DFT results

At the rev-vdW-DF2 level, a two-dimensional structure of CoPtSe4 (space group C2/m) (layer number N = 1) shows an average DOS within approximately ±0.2 eV of the Fermi level of 0.798 states/eV per atom.
At the DFT-LDA level, the rock salt GaTe(110) surface (4.1-Å-thick slab) shows an average DOS within approximately ±0.2 eV of the Fermi level of 0.457 states/eV per atom.
According to HSE06 hybrid DFT, the (10-10) surface of SrPt2Ge (space group P63/mmc) (3.8 Å film) (remark: doubtful) has an average DOS within approximately ±0.2 eV of the Fermi level of 0.596 states/eV per atom.
According to DFT-LDA, the Y5TiN6(010) surface (space group C2/m) (10.1-Å-thick slab) has an average DOS within approximately ±0.2 eV of the Fermi level of 0.282 states/eV per atom.